DFT results

transition-state theory on ωB97M-V//r2SCAN+rVV10 predicts that dicarbonyl(methylcyclopentadienyl)(nitrosyl)molybdenum adsorbed on a full inhibitor layer of acetylacetone (enol) (bound by Hacac + NH2* → C5H7O2* + NH3; 3.4 per nm²), less one molecule per cell, on a-Si3N4 with 4.3 NH2/nm² and 4.3 NH/nm² (in-plane cell area 1.16 nm², pressure of the gas 10 Pa) (remark: not checked against measurements; one patch of a glass that a learned potential made; the slab has a lower form; with estimated vibrations) has a log10 of the equilibrium fractional coverage of the molecular (non-dissociated) precursor state at 250 °C, ignoring its reactions of -5.8. r2SCAN meta-GGA gives an O atom (bonded to 4 Hf at 2.12 to 2.39 Å; 3.5 Å from the defect's centre; 4.1 Å into the monoclinic HfO2(010) from the electrode's outer plane) at N on O's site (1.7 Å into the monoclinic HfO2(010) from the electrode's outer plane) in a stack of monoclinic HfO2(010) between W(110) electrodes with 5.6 more O per nm² (remark: one small model of the interface) an O Bader charge (ground state) of -1.40 e and an electron gain on the core-hole atom in bands within about 1 eV of the Fermi level of 0.00.